Simulation summary

Pt2 Si3(0001) surface (space group P6$_{3}$/mmc, #194), 12.0 Å thick film | rSCAN | workfunction: 4.40 eV
wurtzite indium antimonide(11-20) surface, 9.4 Å thick film | PBE+D3 | ionisation energy: 4.70 eV; vs observed: InSb (F-43m): ionisation energy 4.9 eV
Cd1 Co1 Te2 (space group R3m, #160) | DFT (PBEsol) (remark: not the ground state; doubtful) | average Fermi velocity: 2.829 10⁵ m/s | degree of spin polarisation around E$_{F}$: -34.91 %
Al3 Hg2 In1 Se8 (space group C2, #5) | PET-OMAD-S (machine-learned potential) | formation energy from the elements: -0.61 eV per atom
As1 Ga3 In3 P5 (space group Cm, #8) | MACE-MPA-0 (machine-learned potential) | bulk modulus B$_{0}$: 66 GPa
cubic SbNa3 (space group Fm-3m), (110) surface, 10.7 Å film | r2SCAN meta-GGA | ionisation energy: 3.36 eV; vs observed: SbNa3 (P63/mmc): ionisation energy 3.1 eV (film, photoelectric threshold energy, photoemission threshold)
Na2 Nb1 O6 Ta1 (space group R-3, #148) | B3LYP | computed width of the largest electronic gap close to E$_{F}$: 4.062 eV | computed HOMO-LUMO energy gap ΔE$_{HL}$: 4.062 eV
cubic cadmium fluoride | PW91 | computed band gap: 2.91 eV; vs observed: band gap 8.0 eV (approximate value)
Hf2 N5 Ti1 W1 Zr1 (space group Imm2, #44) | r²SCAN+rVV10 | density of states within about 0.4 eV of the Fermi energy: 0.388 states/eV per atom
Sc3InAlN5 (space group R3m), neutral N vacancy (site 5 of 5), 30-atom cell | r2SCAN meta-GGA | computed width of the largest electronic gap close to E$_{F}$: 0.661 eV | computed HOMO-LUMO energy gap ΔE$_{HL}$: 0.000 eV
Hf2 Ir1 Pt1 Si2 (space group Pmc2$_{1}$, #26) | DFT (PBEsol) | lattice parameter a: 3.877 angstrom | lattice parameter b: 7.434 angstrom | lattice parameter c: 6.492 angstrom
Al1 Cu2 In1 O4 (space group P-3m1, #164) | HSE06 hybrid DFT | computed width of the largest electronic gap close to E$_{F}$: 1.994 eV | computed HOMO-LUMO energy gap ΔE$_{HL}$: 1.994 eV
CdSb2 (space group Pna21), (100) surface, 5.7 Å film | DFT (PBE) | computed smallest valence-to-conduction band gap at the same k-point: 1.344 eV
HfZrSi2O8 (space group I-4m2), neutral Li interstitial, 36-atom cell | DFT (PBEsol) | largest host-atom relaxation distance: 0.121 angstrom
Cd2 Mg1 S2 Se1 (space group Cm, #8), $\mathrm{V_{Se}}$ (q = 0), biaxial ε$_{∥}$ = -2.4%, (11-20) plane in the ordered lattice's basis, cell size 24 atoms | DFT (PBEsol) | average outward displacement of the defect's nearest neighbors: -0.332 angstrom | largest host-atom relaxation distance: 0.600 angstrom
L12 Ni3Pt (space group Pm-3m), (111) surface, 8.4 Å film | revPBE (remark: doubtful: it includes the strain energy of another functional's geometry) | surface energy per unit area: 1.57 J/m²
zirconium titanate(0 0 1) surface (space group P2/c, #13), 10.2 Å thick film | SevenNet-0+D3(BJ) (machine-learned potential) | surface energy per unit area: 1.19 J/m²
C2 Hf2 O1 Ti1 (space group I4/mmm, #139) | DFT (PBEsol) | formation energy from the elements: -1.55 eV per atom
epsilon-FeSi-type nickel monosilicide, $\mathrm{V_{Si}}$ (q = 0), 32-atom supercell, Si-rich conditions | RPBE (remark: doubtful: it includes the strain energy of another functional's geometry) | defect formation enthalpy ΔH$_{f}$: -0.55 eV
H1 La1 S1(1 0 0) surface (space group P4/nmm, #129), 4.1 Å thick film | HSE06@PBE | electron affinity: 2.20 eV
TiTaNbC3 (space group Imm2) | MACE-MPA-0 (machine-learned potential) | Hill-averaged shear modulus G$_{H}$: 209.0 GPa | polycrystalline Young's modulus (Hill): 515.6 GPa
Pt1 S2 Se2 Sn1 (space group Pm, #6), 2D sheet, 2 ML | HSE06@PBE (remark: doubtful) | ionisation energy: 5.81 eV
Bi2 Nb1 O8 V1(1 0 0) surface (space group I-4m2, #119), 3.7 Å thick film | DFT (PBEsol) | computed band gap: 3.28 eV
Ga4 P3 Sb1 (space group P-43m, #215) | DFT (PBE) | mixing energy relative to GaP and GaSb in the F-43m structure: 55.44 meV per atom
3R-molybdenum disulfide (space group R3m, #160), 2D sheet, 1-layer-thick film | rev-vdW-DF2 | computed smallest valence-to-conduction band gap at the same k-point: 1.788 eV
pyrite cobalt disulfide | DFT (PBEsol) | magnetic moment: 0.27 Bohr magnetons per atom; vs observed: saturation moment per atom 0.28 μB (ground state)
tantalum ditelluride (space group P6$_{3}$/mmc, #194), 2D sheet, 2 ML | LDA (VWN) | density of states within about 0.2 eV of the Fermi energy: 0.907 states/eV per atom
Ge2 Si1 Sn1 (space group P-4m2, #115) | r2SCAN meta-GGA | computed band gap: 0.29 eV
rock-salt CaS (space group Fm-3m) | DFT (PBEsol) | lattice parameter a: 5.633 angstrom | D$_{calc}$: 2.681 g/cm³ | ⟨d$_{NN}$⟩: 2.817 angstrom | shortest interatomic distance: 2.817 angstrom; vs observed: a = 5.69 Å (cubic), density 2.58 g/cm³ (oldhamite, cubic)
Bi2TeSe (space group P3m1), I substituting for Se (site 1 of 3), 1 in 9 | PBE+D3(BJ) (remark: doubtful) | net spin magnetisation per cell: 0.035 μ_B | maximum spin magnetic moment on a single atom: 0.002 μ_B
Cd2SnO4 (space group Pbam) | DFT (PBEsol) | formation energy from the elements: -1.39 eV per atom
Na2Mn2AsSb (space group P4mm) | DFT (PBEsol) (remark: not the ground state) | density of states within about 0.4 eV of the Fermi energy: 0.643 states/eV per atom | degree of spin polarisation around E$_{F}$: -12.34 % | maximum spin magnetic moment on a single atom: 2.102 μ_B